Simulation summary

P21/c-phase HfO2 with an uncompensated oxygen-vacancy concentration of 3.12% of oxygen sites, pseudomorphic to the polar phase's (001) plane biaxially strained by 0%, adopting its own minimum-energy orientation, Hf32O62 cell by HSE06 on r2SCAN+rVV10 geometries (remark: not checked against measurements) -> calculated E_gap (counting any defect levels) 1.96 eV
native copper oxide modeled as Cu2O(100) with 5.6 bridging OH nm⁻², dicarbonyl(cyclopentadienyl)cobalt adsorbed, surface cell area 1.43 nm², p = 10 Pa by transition-state theory on rev-vdW-DF2//r2SCAN+rVV10 (remark: not checked against measurements) -> lg θ_eq for molecular adsorption at 250 °C, with no reactions considered -7.7